{"formula": "CdS", "sg": "P63mc", "case": "Cl substituting for S (site 2 of 4), 1 in 24", "xc": "SevenNet-0 (machine-learned potential)", "substitution energy [eV]": -0.61}
{"formula": "ScTaMo4", "sg": "F-43m", "case": "Ti atom occupying a Ta lattice site, 1 of 4 replaced", "xc": "PBE", "substitution energy [eV]": 0.15}
{"formula": "In", "sg": "I4/mmm", "case": "Pb substituting for In, 1 in 27", "xc": "LDA", "remark": "doubtful: it includes the strain energy of another functional's geometry", "substitution energy [eV]": 0.05}
{"formula": "cadmium telluride", "sg": "C2", "case": "Bi atom occupying a Cd lattice site (site 2 of 2), (10-10)-oriented, in-plane biaxial strain of -1.5%, 1 of 12 sites doped", "xc": "r2SCAN+rVV10", "remark": "doubtful: it includes the strain energy of another functional's geometry", "substitution energy [eV]": 1.52}
{"formula": "ordered W0.75Mo0.25SeTe", "sg": "Pm", "case": "Ta atom occupying a W lattice site (next to 4 Se, 2 Te and 2 W), 1 of 6 replaced", "xc": "rev-vdW-DF2", "remark": "doubtful: it includes the strain energy of another functional's geometry", "substitution energy [eV]": -0.85}
{"formula": "calcium zirconium sulfide", "sg": "Pnma", "case": "Se atom occupying a S lattice site (next to 2 Zr), 1 of 24 replaced", "xc": "PBEsol", "substitution energy [eV]": 0.48}
{"formula": "orthorhombic ruthenium diboride", "case": "Ni atom occupying a Ru lattice site, 1 of 8 replaced", "xc": "PET-OMat-S (machine-learned potential)", "substitution energy [eV]": 1.27}
{"formula": "PbFe2ZrO6", "sg": "R3", "case": "Ba atom occupying a Pb lattice site, 1 of 4 replaced", "xc": "PBE", "substitution energy [eV]": -3.53}